Computed values

Formula; Symmetry; Method; Volume [Å³ per atom]
Ag2GaAlS4; I-4; r2SCANh; 21.3
Zr4PS5; C2/m, No. 12; r2SCAN; 21.2